Computed values

compound	system	theory	remark	segregation energy from a substitutional site in bulk Ru (negative if bound) [eV]
Mo solute atom at the [0001]-tilt Σ7 (21-30) symmetric GB in hexagonal close-packed Ru	substituting on the most open Ru site, one solute atom per 0.61 nm²	r²SCAN	this method missed its lab check	-0.41